crystal & symmetry & system & functional & result \\
\hline
Zn2SnGeP4 & I-4 & - & r2SCAN+rVV10 & contribution of {001} to the surface area of the equilibrium crystal shape (ECS) 3.1 % \\
Pb16O15Te & P1 & spin-unpolarized & HSE06+D3 & crystal density 9.09 g/cc \\
Ba2SrTi2O7 & I4/mmm & - & r2SCAN & magnetization M 0.0 μB/atom \\
HfZrN2 & R-3m & - & r2SCAN & WF of the energetically favored termination of the easiest-to-form face at the N-rich end of the chemical potential range 2.33 eV \\
LuBiO4 & P2/c & As-on-Lu substitution & the study of a defect in HSE06 (on r2SCAN's structures) & donor ionisation energy E_C − E_D calculated with HSE06 0.12 eV; deepest defect energy level above the VBM or below the CBM, whichever is closer (DFT-HSE06) 0.12 eV \\
InGa16Al15As32 & I-42m & - & r2SCANh & heat of formation -0.6 eV/atom \\
BaNb2O6 & Pbam & - & HSE06 with spin-orbit coupling where it matters, at 300 K & electron density-of-states effective mass (HSE06) 1.66 m0 \\
Mg2CdZnS4 & Pmn2_1 & (110) slab & r2SCAN+rVV10 & surface energy per unit area 0.7 J/m^2 \\